Computed values

compound & space group & case & method & average electron effective mass [mₑ] & experimental value \\
\hline
SrMg$_5$P$_4$ & P$\bar{3}$m1 & carriers: electrons & HSE06 with spin-orbit coupling where it matters & 0.46 & - \\
CaHI & P4/nmm & - & r²SCAN & 0.53 & - \\
Zr2TiBr6 & Cm & - & r²SCAN & 0.99 & - \\
Cs2NaSbCl6 double perovskite & Fm-3m & - & r2SCAN+rVV10 & 0.63 & - \\
CdSc$_2$S$_4$ & Fd$\bar{3}$m & - & r²SCAN & 0.33 & - \\
chalcopyrite silver selenogallate & - & - & r²SCAN & 0.11 & - \\
RbNbS$_3$ & Cmc2$_1$ & - & r2SCAN+rVV10 & 0.98 & - \\
Sr$_2$CdAs$_2$ & Pmmn & - & r²SCAN & 0.28 & - \\
herzenbergite (stannous sulfide) & - & - & r²SCAN & 0.30 & electron mass = 0.45 m_e (orthorhombic, density-of-states) \\
TlAlO2 & Pnma & - & r²SCAN & 0.54 & - \\
Bi4HgS2I2 & C2/m & - & r2SCAN+D4 & 0.31 & - \\
copper monoiodide (CuI) & P6$_3$/mmc & - & r²SCAN & 0.29 & CuI (γ, zincblende, F-43m): electron mass = 0.3 m_e \\
Li$_4$MgP$_2$ & R3m & - & r²SCAN & 0.40 & - \\
WTeO$_6$ & P2$_1$/c & - & r²SCAN & 0.51 & - \\
Dion–Jacobson RbSr$_2$Ta$_3$O$_{10}$ & - & - & r²SCAN & 0.44 & - \\
BiCuS$_2$ & R$\bar{3}$m & - & r²SCAN & 0.28 & - \\
Mn$_2$ZnAs$_2$ & P2/m & - & r²SCAN & 0.56 & - \\
CdSbAsO$_6$ & P312 & - & r²SCAN & 0.28 & - \\
Ba$_2$CdSi$_2$O$_7$ & P$\bar{4}$2$_1$m & - & r²SCAN & 0.49 & - \\
NaNbS$_2$ & P6$_3$/mmc & - & r2SCAN+rVV10 & 0.62 & - \\
thallium(I) orthosilicate (Tl$_4$SiO$_4$) & I4$_1$/a & - & r²SCAN & 0.57 & - \\
calcium carbodiimide (CaCN$_2$) & R$\bar{3}$m & - & r2SCAN+rVV10 & 0.60 & - \\
Mn$_2$TiS$_6$ & P$\bar{3}$m1 & - & r2SCAN+rVV10 & 0.76 & - \\
Ga$_2$SiO$_5$ & Pnnm & - & r²SCAN & 0.38 & - \\